DFT results

Pd<sub>6</sub>Al (space group #148) was studied in r²SCAN, where its ΔH<sub>f</sub> equals -0.38 eV per atom. Within r²SCAN, Ti<sub>5</sub>ZnGa<sub>2</sub> (space group #139) is found to have a ΔH<sub>f</sub> of -0.32 eV per atom. Ti3FeRh2 (space group P4/mmm) was studied in HSE06 (remark: doubtful: it includes the strain energy of another functional's geometry), where its ΔH<sub>f</sub> equals -0.60 eV per atom. SnCSi6 (space group I212121) was studied in PET-MAD-S 1.6 (machine-learned potential), where its ΔH<sub>f</sub> equals 0.23 eV per atom. CdTe (space group #62) was studied in PBEsol, where its ΔH<sub>f</sub> equals -0.29 eV per atom. Measurements on CdTe (F-43m) find a formation enthalpy of -103 kJ/mol (298 K). GaAlNAs (space group #31) was studied in r2SCAN+D4, where its ΔH<sub>f</sub> equals -0.68 eV per atom. ScInZnN (space group #63) was studied in PET-MAD-S 1.6 (machine-learned potential), where its ΔH<sub>f</sub> equals -0.74 eV per atom. Sr<sub>2</sub>SnO<sub>4</sub> (space group #138) was studied in mBEEF (remark: doubtful: it includes the strain energy of another functional's geometry), where its ΔH<sub>f</sub> equals -2.65 eV per atom. Within PBEsol, NiAl<sub>5</sub> (space group #123) is found to have a ΔH<sub>f</sub> of -0.21 eV per atom. In2Ga2ZnCuO8 (space group Pm) was studied in SCAN (remark: doubtful: it includes the strain energy of another functional's geometry), where its ΔH<sub>f</sub> equals -1.74 eV per atom. Within MS0, BaAg<sub>2</sub>Sb<sub>2</sub> (space group #129) (remark: doubtful: it includes the strain energy of another functional's geometry) is found to have a ΔH<sub>f</sub> of -0.60 eV per atom. Within SevenNet-0 (machine-learned potential), Zr<sub>2</sub>Ir<sub>3</sub>In<sub>2</sub> (space group #166) is found to have a ΔH<sub>f</sub> of -0.63 eV per atom. Ba<sub>4</sub>PtAg<sub>2</sub> (space group #12) was studied in HSE06 (remark: doubtful: it includes the strain energy of another functional's geometry), where its ΔH<sub>f</sub> equals -0.43 eV per atom. Within WC, Sc<sub>3</sub>CuZn<sub>2</sub>CdSi<sub>2</sub> (space group #38) (remark: doubtful: it includes the strain energy of another functional's geometry) is found to have a ΔH<sub>f</sub> of -0.58 eV per atom. An ultrathin sheet of MoReSe<sub>4</sub> (space group #59) (layer count 1) was studied in rVV10, where its ΔH<sub>f</sub> equals -0.23 eV per atom. Within mBEEF, SrSeO4 (space group P21/c) (remark: doubtful: it includes the strain energy of another functional's geometry) is found to have a ΔH<sub>f</sub> of -1.96 eV per atom. In experiments on SrSeO4 (P21/c), the formation enthalpy is -1143 kJ/mol, or -1.974 eV/atom (298 K). Within LDA, ReB2-type RuB<sub>2</sub> (space group #194) (remark: doubtful: it includes the strain energy of another functional's geometry) is found to have a ΔH<sub>f</sub> of -0.29 eV per atom. Within PET-OMat-S (machine-learned potential), CrNiMo<sub>2</sub>B<sub>2</sub> (space group #30) is found to have a ΔH<sub>f</sub> of -0.22 eV per atom. Within PET-OMAD-S (machine-learned potential), Pd3AgCu2 (space group P-3m1) is found to have a ΔH<sub>f</sub> of -0.06 eV per atom. Hf3Si2 (space group P4/mbm) was studied in SevenNet-0 (machine-learned potential), where its ΔH<sub>f</sub> equals -0.83 eV per atom. ordered SnS<sub>0.5</sub>SeTe<sub>0.5</sub> (space group #44) was studied in PBEsol, where its ΔH<sub>f</sub> equals -0.30 eV per atom. Within r2SCAN+SOC, TiAu<sub>8</sub> (space group #139) (remark: doubtful: it includes the strain energy of another functional's geometry) is found to have a ΔH<sub>f</sub> of -0.12 eV per atom. KCuS (space group Pnma) was studied in HSE06, where its ΔH<sub>f</sub> equals -0.89 eV per atom. Ba2GeO2Te2 (space group P21/m) was studied in HSE06 (remark: doubtful: it includes the strain energy of another functional's geometry), where its ΔH<sub>f</sub> equals -1.83 eV per atom.